First-principles data

OSn, two-dimensional crystal / PET-OMAD-S (machine-learned potential) / lowest Γ-point phonon frequency excluding acoustic modes (imaginary reported as negative): 109.2 1/cm
ordered SrZr₀.₅Hf₀.₅O₃ (I4/m) / MACE-MPA-0+D3(BJ) (machine-learned potential) / volume: 14 Å³ per atom
Li₂O₃Te (C2/c), -3.6% biaxial strain in the (001) plane, other dimensions held / HSE06@PBE / computed VBM–CBM gap: 4.4 eV
InN₃ScY (P3̄m1) / PBE / average electron effective mass: 0.35 m_0
baddeleyite-type O₂Ti (P2₁/c), +1.5% shear strain between [001] and [010] / CHGNet 0.3.0 (machine-learned potential) / E_strained − E_unstrained: 0.251 meV per atom / τ: 0.437 GPa
ordered Hf₀.₇₅Zr₀.₂₅S₂ (P4̄m2) / SevenNet-0 (machine-learned potential) / E_form: -1.4 eV atom⁻¹
Bi₄GeTe₇ (P3̄m1) / r2SCAN+rVV10 / volume: 33 Å³ per atom
cubic perovskite CsNbO₃ / vdW-DF-cx / computed VBM–CBM gap: 1.3 eV
GaAlO3 (Cm), at 5 GPa / PBE / longest Ga–neighbour distance in the first coordination sphere: 2.052 Å / volume strain εV: -2.790 %
AgAlMn₂ (P4/mmm), no spin / r2SCAN / N(E) within ~0.4 eV of EF: 1.538 states/eV per atom
L10 PtPd (P4/mmm) / r2SCAN / volume: 15 Å³ per atom
Mg₄O₇Zn₃ (R3m) / rigid-ion Morse (force field) / K0: 177 GPa
ReSSe₃Ti (P3m1), on the lattice of NbReSSe3 / r2SCAN / computed VBM–CBM gap: 0.0 eV
NbNiSi (F-43m) / PBE (remark: doubtful: it includes the strain energy of another functional's geometry) / E_form: -0.3 eV atom⁻¹
PtPd2NiGe2 (P-4m2) / WC / N(E) within ~0.2 eV of EF: 0.179 states/eV per atom
AuBS2 (I-42d), on the lattice of AgBS2 / HSE06@PBE / computed VBM–CBM gap: 2.3 eV
Al₆FeMo (C2/m), -2.4% biaxial strain in the (100) plane / LDA / volume: 13 Å³ per atom
SeO2 (P41212) / HSE06@PBE / computed VBM–CBM gap: 3.4 eV
MnRbTe₂ (I4̄m2) / r2SCAN / computed VBM–CBM gap: 0.0 eV
NbO₅V (Pmn2₁) / PBE+U / volume: 14 Å³ per atom
Hf2GeSiO8 (I-4) / PBEsol / average electron effective mass: 1.20 m_0
BiO₂Y₂ (I4/mmm), +0.75% biaxial strain in the (001) plane / PBE (remark: doubtful) / N(E) within ~0.2 eV of EF: 0.124 states/eV per atom
SnSi7 (P3m1), on the lattice of GeSi7 / GFN1-xTB (tight binding) / N(E) within ~0.2 eV of EF: 0.096 states/eV per atom
Li3FeN2 (Ibam) / rSCAN / N(E) within ~0.4 eV of EF: 0.391 states/eV per atom / spin polarization near the Fermi level: 44.98 % / largest atomic spin magnetic moment: 1.960 μB